Simulation summary

| formula | system | functional | result |
|---|---|---|---|
| gaseous SiF3(NC4H8) | NC4H8: pyrrolidino | PBE0-D3(BJ) | Si-F distance (centre to ligand) 1.581 Å; Si-N distance (centre to ligand) 1.667 Å; intrinsic atomic orbital charge on the central Si 1.99 e; Bader charge on the central Si 3.29 e |
| first transition state in the aqueous cleavage of the Si-F bond of Si(OH)3-F by HO2⁻ (keeping its O-O bond) | 3 further explicit waters, etchant at 1 mol/L, associative path; at this point: Si-O forms | B3LYP-D4/C-PCM | Si-F distance (bond to the leaving group) 1.645 Å; magnitude of the imaginary frequency 45 cm-1; Si-O distance (forming bond) 2.412 Å; angle between the forming bond and the bond to the leaving group 178 degrees |
| the second transition state in the aqueous cleavage of the Si-F bond of Si(OSiH3)3-F (a cluster model of fluorinated SiO2) by water (helped by F⁻) | 3 further explicit waters, etchant at 1 mol/L, associative path; at this point: 2 H transfers | B3LYP-D4/C-PCM | Si-F distance (bond to the leaving group) 1.772 Å; magnitude of the imaginary frequency 610 cm-1 |
| gaseous SiF2(OSiMe3) | name: difluoro(trimethylsiloxo)silicon | ωB97X-D3(BJ) | Si-F distance (center to ligand) 1.596 Å; Si-O distance (center to ligand) 1.605 Å; F-Si-F angle (at the central atom) 106 degrees; smallest F-Si-O angle (at the central atom) 109 degrees; largest F-Si-O angle (at the central atom) 110 degrees |
| gaseous SiF(OMe)2⁻ | singlet, anion of: fluorodimethoxosilicon | ωB97X-D3(BJ) | Si-F distance 1.702 Å; shortest Si-O distance (center to ligand) 1.713 Å; longest Si-O distance (center to ligand) 1.743 Å; smallest F-Si-O angle 97 degrees; largest F-Si-O angle 99 degrees; O-Si-O angle 97 degrees |
| first transition state in the aqueous cleavage of the Si-F bond of Si(OSiH3)3-F (a cluster model of fluorinated SiO2) by water (helped by NH3) | 3 further explicit waters, etchant at 1 mol/L, associative path; at this point: Si-O forms | B3LYP-D4/C-PCM | Si-F distance (bond to the leaving group) 1.657 Å; magnitude of the imaginary frequency 125 cm-1; Si-O distance (forming bond) 2.265 Å; angle between the forming bond and the bond to the leaving group 179 degrees |
| third transition state in the aqueous cleavage of the Si-F bond of Si(OSiH3)2(OH)-F (a cluster model of fluorinated SiO2) by water | 3 further explicit waters, in pure water, associative path; at this point: Si-F breaks and 2 H transfers | B3LYP-D4/C-PCM | Si-F distance (bond to the leaving group) 2.118 Å; magnitude of the imaginary frequency 167 cm-1 |
| gaseous SiF2(NiPr2)⁻ | singlet, anion of: (diisopropylamido)difluorosilicon | ωB97X-D3(BJ) | Si-F distance (center to ligand) 1.691 Å; Si-N distance 1.793 Å; F-Si-F angle 94 degrees; F-Si-N angle 98 degrees |
| gaseous SiF3(OtBu) | name: (tert-butoxy)trifluorosilane | ωB97X-D3(BJ) | Si-F distance (center to ligand) 1.583 Å; Si-O distance 1.594 Å; smallest F-Si-F angle 106 degrees; largest F-Si-F angle 108 degrees; smallest F-Si-O angle 109 degrees; largest F-Si-O angle 113 degrees |
| gas-phase reaction Si(CH3)3(NHSi(CH3)3) + SiF(OSiH3)3 → SiF(CH3)3 + Si(CH3)3(NHSi(OSiH3)3) | second reactant: a molecular model of a fluoride; surface modeled: silica | ωB97X-D3(BJ) | Si-F distance (new bond in the first product) 1.62 Å; Si-F Mayer bond order (new bond in the first product) 1.07; Hirshfeld charge on the Si in the first product 0.45 e; Si-N distance (new bond in the second product) 1.69 Å; Si-N Mayer bond order (new bond in the second product) 1.25; Hirshfeld charge on the Si at the reaction site in the second product 0.58 e |
| first transition state in the aqueous cleavage of the Si-F bond of Si(SiH3)3-F (a cluster model of silicon after a halogen's etch) by water (helped by F⁻) | 3 further explicit waters, etchant at 1 mol/L, associative path; at this point: Si-O forms and 2 H transfers | B3LYP-D4/C-PCM | Si-F distance (bond to the leaving group) 1.867 Å; magnitude of the imaginary frequency 431 cm-1; Si-O distance (forming bond) 1.853 Å; angle between the forming bond and the bond to the leaving group 178 degrees |
| product complex of the vapor-phase ligand redistribution SiF4 + Al(C2H5)3 → SiF3CH2CH3 + Al(C2H5)2F | multiplicity: singlet | ωB97X-D3(BJ) | Si-F distance (bond that the reaction breaks) 2.93 Å; Si-F Mayer bond order (bond that the reaction breaks) 0.05; Al-C distance (bond that the reaction breaks) 3.92 Å; Al-C Mayer bond order (bond that the reaction breaks) 0.00; Si-C distance (bond that the reaction forms) 1.83 Å; Si-C Mayer bond order (bond that the reaction forms) 1.16 |
| product complex (PC) of HF(g) + Si(OCH3)(OSiH3)3(g) → CH3OH(g) + SiF(OSiH3)3(g) | singlet; second reactant: a molecular model of a methoxy group; surface modeled: silica | ωB97X-D3(BJ) | Si-F distance (bond that the reaction forms) 1.60 Å; Si-F Mayer bond order (bond that the reaction forms) 1.11 |
| gaseous SiF3(StBu) | name: (tert-butanethiolato)trifluorosilane | ωB97X-D3(BJ) | Si-F distance (center to ligand) 1.585 Å; Si-S distance 2.075 Å; smallest F-Si-F angle 105 degrees; largest F-Si-F angle 108 degrees; smallest F-Si-S angle 108 degrees; largest F-Si-S angle 115 degrees |
| TS for the homogeneous vapor-phase exchange of ligands that converts RuF5 and SiH2Cl2 into RuClF4 and SiH2ClF | quartet path | ωB97X-D3(BJ) | Si-F distance (forming bond) 1.84 Å; Si-F Mayer bond order (forming bond) 0.56 |
| gaseous SiF(NCO) | name: fluoro(isocyanato)silicon | ωB97X-D3(BJ) | Si-F distance 1.609 Å; Si-N distance 1.735 Å; F-Si-N angle 99 degrees |
| TS for the homogeneous vapor-phase exchange of ligands that converts IrF6 and SiCl4 into IrClF5 and SiCl3F | quartet path, step 1 of 2 | ωB97X-D3(BJ) | Si-F distance (bond that the reaction forms) 2.19 Å; Si-F Mayer bond order (bond that the reaction forms) 0.27 |
| second intermediate in the aqueous cleavage of the Si-F bond of Si(OSiH3)(OH)2-F (a cluster model of fluorinated SiO2) by water | 3 further explicit waters, in pure water, associative path; at this point: adduct | B3LYP-D4/C-PCM | Si-F distance (bond to the leaving group) 1.746 Å |
| gaseous SiF2I | name: difluoroiodosilyl radical | ωB97X-D3(BJ) | Si-F distance (center to ligand) 1.593 Å; Si-I distance 2.418 Å; F-Si-F angle 106 degrees; F-Si-I angle 109 degrees |
| an intermediate of the gas-phase ligand exchange IrF6 + SiH(CH3)3 → IrHF5 + SiF(CH3)3 | quartet, whose only reacting bonds are the old Ir-F and the new Si-F | ωB97X-D3(BJ) | Si-F distance (bond that the reaction forms) 1.73 Å; Si-F Mayer bond order (bond that the reaction forms) 0.68 |
| product complex of the vapor-phase ligand redistribution SiF4 + Al(CH3)2Cl → SiClF3 + Al(CH3)2F | multiplicity: singlet | ωB97X-D3(BJ) | Si-F distance (bond that the reaction breaks) 2.82 Å; Si-F Mayer bond order (bond that the reaction breaks) 0.07; Al-Cl distance (bond that the reaction breaks) 3.94 Å; Al-Cl Mayer bond order (bond that the reaction breaks) 0.00; Si-Cl distance (bond that the reaction forms) 1.99 Å; Si-Cl Mayer bond order (bond that the reaction forms) 1.33 |
| gaseous SiF2(OtBu)⁺ | singlet, cation of: (tert-butoxo)difluorosilicon | ωB97X-D3(BJ) | Si-F distance (center to ligand) 1.536 Å; Si-O distance 1.531 Å; F-Si-F angle 114 degrees; smallest F-Si-O angle 121 degrees; largest F-Si-O angle 126 degrees |
| the intermediate in the aqueous cleavage of the Si-F bond of Si(OH)2F-F by water (helped by HF) | 3 further explicit waters, etchant at 1 mol/L, associative path; at this point: adduct | B3LYP-D4/C-PCM | Si-F distance (bond to the leaving group) 1.689 Å |
| product complex of the vapor-phase ligand redistribution MoOF4 + Si2H6 → MoH(O)F3 + SiH3SiH2F | multiplicity: singlet | ωB97X-D3(BJ) | Si-F distance (bond that the reaction forms) 1.65 Å; Si-F Mayer bond order (bond that the reaction forms) 0.88 |